| compound | space group | case | theory | E_vac − E_CBM [eV] |
|---|---|---|---|---|
| BaCaCdPAs | Cmc21 | (100) facet, thickness t = 8.7 Å | LDA | 3.26 |